Formula	Symmetry	Case	Theory	Remark	Result
GaIn3Se3S	P3m1	neutral selenium vacancy (site 2 of 3), 32-atom supercell	PBE+D3(BJ)	-	mean outward displacement of first-shell atoms from the defect site -0.271 angstrom; maximum host-atom displacement 0.278 angstrom
GaBAs2	P3m1	tellurium-for-arsenic substitution (next to 4 B), 25% Te-doped	WC	doubtful	DOS within ~0.4 eV of EF 0.168 states/eV per atom
Y3LaO6	Cm	-	DFT-PBE	-	calculated bandgap 4.08 eV
Cr2MgO4	I41/amd	neutral chromium on the magnesium site, 28-atom supercell	DFT (LDA)	-	net spin magnetisation per cell 4 μ_B; maximum site-projected spin moment 3.592 μ_B
ferroelectric LiNbO3	R3c	(11-20) surface, 10.4 Å film	DFT-PBE	-	average nearest-neighbour interatomic distance 1.882 angstrom; film thickness t from the outermost nuclear positions 9.788 angstrom; min. internuclear distance 1.775 angstrom
clinopyroxene MgGeO3	-	(0 0 1) face, 5.1 Å thin film	DFT-PBEsol	-	average nearest-neighbour interatomic distance 1.786 angstrom; film thickness t from the outermost nuclear positions 4.405 angstrom; min. internuclear distance 1.681 angstrom
Al9Fe2Ba	P6/mmm	nickel-for-iron substitution, 1-in-4 replacement	AM05	doubtful: it includes the strain energy of another functional's geometry	substitutional energy -0.76 eV
TiHfSr2O6	I4/m	-	DFT-PBE	doubtful	me* 0.81 m_e
ZrHf3Se6Te2	Pm	neutral selenium vacancy (site 2 of 6), 24-atom supercell	PBE+D3(BJ)	-	mean outward displacement of first-shell atoms from the defect site 0.059 angstrom; maximum host-atom displacement 0.117 angstrom
NiCoB2	Amm2	(0 1 0) face, 7.3 Å thin film	DFT (LDA)	-	DOS within ~0.2 eV of EF 0.615 states/eV per atom
PtNiGa2	P4/mmm	(110) surface, 6.4 Å film	DFT-PBEsol	-	average nearest-neighbour interatomic distance 2.515 angstrom; film thickness t from the outermost nuclear positions 4.553 angstrom; min. internuclear distance 2.417 angstrom
CoB	Pnma	(001) surface, 3.9 Å film	DFT-PBE	-	DOS within ~0.2 eV of EF 1.175 states/eV per atom
YKF2I2	R3m	two-dimensional structure, 2-layer-thick film	PBE+D3(BJ)	-	cleavage energy 0.80 J m-2
GaIn3N3As	P3m1	(11-20) face, 8.9 Å thin film	r²SCAN+rVV10	doubtful: it includes the strain energy of another functional's geometry	surface energy γ 0.66 J m-2
NbNi3	Pmmn	(100) surface, 6.3 Å film	DFT-PBEsol	-	surface energy γ 2.43 J m-2
B2 MnNi	-	(1 1 0) face, 12.2 Å thin film	DFT-PBEsol	-	DOS within ~0.2 eV of EF 0.637 states/eV per atom; spin polarization near the Fermi level -32.69 %; maximum site-projected spin moment 3.671 μ_B
AgAu	R-3m	-	DFT-PBE	-	DOS within ~0.2 eV of EF 0.290 states/eV per atom; avg. Fermi velocity vF 13.19 10⁵ m/s
Ni3Fe2	C2/m	(1 0 0) face, 10.7 Å thin film	DFT-PBEsol	-	surface energy γ 2.72 J m-2
ReMgSr2O6	Fm-3m	nitrogen-for-oxygen substitution, 1-in-24 replacement	SevenNet-l3i5 (machine-learned potential)	-	substitutional energy 2.98 eV
Ge2SbGaTe5	P3m1	neutral germanium on the gallium site, 36-atom supercell	rev-vdW-DF2	-	mean outward displacement of first-shell atoms from the defect site 0.038 angstrom; maximum host-atom displacement 0.054 angstrom
Hg2Mg2S3Se	R3m	(11-20) face, 8.4 Å thin film	DFT-PBE	-	ionization energy 6.04 eV
SnSi3	P-4m2	antimony-for-tin substitution, 1-in-8 replacement	DFT-r2SCAN	-	lattice parameter along the a axis 4.025 angstrom; unit-cell edge length c 5.761 angstrom; mean distance between the dopant and its 4 nearest neighbours 2.594 angstrom; ΔV_atom/V_atom -0.247 %
6H-ZnS	-	neutral zinc vacancy (site 2 of 3), 36-atom supercell	DFT (LDA)	doubtful	net spin magnetisation per cell 0.111 μ_B; maximum site-projected spin moment 0.016 μ_B
BN	-	carbon-for-nitrogen substitution in a sheet, 25% C-doped	DFT (LDA)	-	E_vac − EF 5.71 eV